First-principles data

At the RPBE level, Ti5MnCo6 (010) [Cmmm, No. 65] shows an O adsorption energy (RPBE) of -2.26 eV.
At the RPBE level, Ca3Cu4Ge4 (001) [Immm, No. 71] shows an O adsorption energy (RPBE) of -0.80 eV.
At the RPBE level, Pd5SnSi (001) [P4/mmm, No. 123] shows an O adsorption energy (RPBE) of 1.19 eV, an E_ads of CO (RPBE) of -1.17 eV and a RPBE adsorption energy of O relative to that of CO of 2.352 eV.
According to RPBE, Nb2NiSi2 [Immm, No. 71] (remark: −1.56 eV on another face) has an O adsorption energy (RPBE) of -1.043 eV.
At the RPBE level, Th2OsGe (10-1) [P21/m, No. 11] shows an O adsorption energy (RPBE) of -1.98 eV.
At the RPBE level, ZrCu2Zn (110) [Fm-3m, No. 225] shows an O adsorption energy (RPBE) of -2.408 eV, an E_ads of OOH (RPBE) of 1.97 eV and a RPBE adsorption energy of O relative to that of OOH of -4.38 eV.
According to RPBE, the (211) surface of SrPd4Te2 [P42/mnm] has an O adsorption energy (RPBE) of 1.122 eV, an E_ads of OOH (RPBE) of 3.11 eV and a RPBE adsorption energy of O relative to that of OOH of -1.99 eV.
At the RPBE level, the (11-20) surface of CoMnN2 [R3m] (slab: large) shows an O adsorption energy (RPBE) of 0.744 eV.
According to RPBE, LaNi5P3 (130) [Cmcm, No. 63] has an O adsorption energy (RPBE) of -0.31 eV, a C adsorption energy (RPBE) of 2.51 eV and a RPBE adsorption energy of C relative to that of O of 2.82 eV.
According to RPBE, the (101) surface of γ-TiAl [P4/mmm] (slab: large) has an O adsorption energy (RPBE) of -2.486 eV.
At the RPBE level, A15 Mo3Ge (100) shows an O adsorption energy (RPBE) of -1.24 eV, a C adsorption energy (RPBE) of 1.80 eV and a RPBE adsorption energy of C relative to that of O of 3.04 eV.
At the RPBE level, IrCuAl2 (110) [Cmme, No. 67] shows an O adsorption energy (RPBE) of -0.76 eV, an E_ads of OH (RPBE) of -0.75 eV and a RPBE adsorption energy of O relative to that of OH of -0.01 eV.
According to RPBE, CeIn3 (111) [Pm-3m, No. 221] has an O adsorption energy (RPBE) of -0.98 eV, an E_ads of CO (RPBE) of -0.69 eV and a RPBE adsorption energy of O relative to that of CO of -0.29 eV.
At the RPBE level, Co10SnB3 (111) [Fm-3m, No. 225] shows an O adsorption energy (RPBE) of -0.345 eV.
At the RPBE level, α-Nb2C (011) [Pnma, No. 62] shows an O adsorption energy (RPBE) of -2.434 eV.
According to RPBE, In2BiTe (0001) [P-3m1, No. 164] has an O adsorption energy (RPBE) of 1.89 eV, an E_ads of CO (RPBE) of -0.01 eV and a RPBE adsorption energy of O relative to that of CO of 1.90 eV.
According to RPBE, the (110) surface of Fe2CoGa [F-43m] (slab: large) has an O adsorption energy (RPBE) of -0.407 eV.
According to RPBE, the (010) surface of Li2FeGaO4 [Pc] has an O adsorption energy (RPBE) of 1.32 eV.
At the RPBE level, Zr3GaC [Cmcm] (remark: −3.22 eV and −2.96 eV on other faces) shows an O adsorption energy (RPBE) of -2.482 eV.
According to RPBE, Ba2Pd17 (10-11) [R-3m, No. 166] has an O adsorption energy (RPBE) of 0.94 eV, an E_ads of CO (RPBE) of -1.76 eV and a RPBE adsorption energy of O relative to that of CO of 2.697 eV.
At the RPBE level, the (0001) surface of MnNb3S6 [P6322] shows an O adsorption energy (RPBE) of 1.08 eV, an E_ads of CO (RPBE) of -0.84 eV and a RPBE adsorption energy of O relative to that of CO of 1.93 eV.
At the RPBE level, the (001) surface of Ag4TeS5 [I4/m] shows an O adsorption energy (RPBE) of 1.509 eV, an E_ads of OOH (RPBE) of 4.04 eV and a RPBE adsorption energy of O relative to that of OOH of -2.53 eV.
According to RPBE, the (001) surface of TlHgAsS3 [Cmce] (remark: relaxed again to a c axis 22% longer than its try's) has an O adsorption energy (RPBE) of 1.59 eV, an E_ads of CO (RPBE) of 0.03 eV and a RPBE adsorption energy of O relative to that of CO of 1.56 eV.
At the RPBE level, Ti2AlN (10-10) [P63/mmc, No. 194] shows an O adsorption energy (RPBE) of -2.31 eV.